{"compound": "Co0.81B0.1Mo0.09 glass", "method": "r2SCAN", "remark": "a learned potential made the glass", "mass density ρ_m [g/cm3]": 8.84}
{"compound": "Zr0.66Ti0.34Ox glass", "method": "r2SCAN+rVV10", "remark": "a learned potential made the glass", "mass density ρ_m [g/cm3]": 4.95}
{"compound": "hafnium yttrium oxynitride glass (Hf0.62Y0.38O0.886N0.616)", "method": "r2SCAN+rVV10", "remark": "a learned potential made the glass", "mass density ρ_m [g/cm3]": 7.90}
{"compound": "Se0.62Sb0.28Te0.1 glass", "method": "r2SCAN+rVV10", "remark": "a learned potential made the glass", "dens. [g/cm3]": 5.134, "elastic modulus (E) [GPa]": 18.420, "mean bond length ⟨d⟩ [Å]": 2.626, "energy of formation [eV per atom]": -0.097}
{"compound": "As0.38Ge0.32Se0.3 glass", "method": "r2SCAN+rVV10", "remark": "a learned potential made the glass", "dens. [g/cm3]": 4.736, "elastic modulus (E) [GPa]": 32.363, "mean number of nearest neighbours": 3.020, "mean bond length ⟨d⟩ [Å]": 2.457, "energy of formation [eV per atom]": -0.026}
{"compound": "W0.62Ta0.27Ni0.11 glass", "method": "r2SCAN", "remark": "a learned potential made the glass; some cells are partly ordered", "mass density ρ_m [g/cm3]": 17.2}
{"compound": "Ta0.68Ge0.24Te0.08O2.34 glass", "method": "r2SCAN+rVV10", "remark": "a learned potential made the glass", "dens. [g/cm3]": 6.554, "elastic modulus (E) [GPa]": 80.331, "mean cationic coordination number ⟨CN⟩": 5.142, "mean bond length ⟨d⟩ [Å]": 1.917, "energy of formation [eV per atom]": -2.605}
{"compound": "amorphous As34Ge29Se37", "method": "r2SCAN+rVV10", "remark": "a learned potential made the glass", "dens. [g/cm3]": 4.680, "elastic modulus (E) [GPa]": 29.919, "mean number of nearest neighbours": 2.920, "mean bond length ⟨d⟩ [Å]": 2.445, "energy of formation [eV per atom]": -0.056}
{"compound": "Hf0.52Zr0.24Ta0.15Al0.09O2.03 glass", "method": "r2SCAN+rVV10", "remark": "a learned potential made the glass", "mass density ρ_m [g/cm3]": 7.86}
{"compound": "Zr0.56P0.25Ir0.14Si0.05 glass", "method": "r2SCAN", "remark": "a learned potential made the glass", "mass density ρ_m [g/cm3]": 7.64}
{"compound": "Si0.94La0.06O1.97 glass", "method": "r2SCAN+rVV10", "remark": "a learned potential made the glass; the cells have voids", "mass density ρ_m [g/cm3]": 2.41}
{"compound": "Al0.44Ta0.4Zr0.16O1.98 glass", "method": "r2SCAN+rVV10", "remark": "a learned potential made the glass", "dens. [g/cm3]": 5.784, "elastic modulus (E) [GPa]": 104.077, "mean cationic coordination number ⟨CN⟩": 5.275, "mean bond length ⟨d⟩ [Å]": 1.936, "energy of formation [eV per atom]": -3.179}